Q: What does r2SCAN+D3(BJ) give for ordered PtS₀.₇₅Se₁.₂₅ (P3m1, trigonal) (+1.2% biaxial strain in the (0001) plane)?
A: The lattice parameter along the a axis is 3.701 Å, the lattice constant c is 20.32 Å, the ρ is 8.758 g/cm3, the ⟨dNN⟩ is 2.473 Å, the smallest first-neighbour distance of selenium is 2.496 Å and the distance from Se to its farthest first-shell neighbor is 2.507 Å.

Task: estimate the BLYP result for a two-dimensional structure of I2 Te2 Y1.
Answer: ionization potential (IP) 5.4 eV